At the r2SCAN+rVV10 level, P21/c SrNb2O6(010) on Fd-3m Si(100), fit 2 shows a minimum distance across the interface d_min of 1.66 Å.